SnNiLu (Pnma, no. 62), partner: MgO(001) / a learned potential, on a structure that it relaxed and DFT didn't / MLIP work of adhesion to MgO(001) (MLIP-relaxed structure, no DFT relaxation): 0.61 J m-2 / wetting ratio W_ad/2γ with MgO(001) (ML potential at its own optimized geometry, not DFT-optimized): 0.21 / MLIP-predicted interfacial energy γ with MgO(001) for a geometry optimized by the MLIP rather than DFT: 2.00 J m-2
ZnAuLa2Ge2 (Pmm2, no. 25), partner: MgO(001), face: (0 0 1) / a learned potential, on a structure that it relaxed and DFT didn't / MLIP work of adhesion to MgO(001) (MLIP-relaxed structure, no DFT relaxation): 0.73 J m-2 / wetting ratio W_ad/2γ with MgO(001) (ML potential at its own optimized geometry, not DFT-optimized): 0.27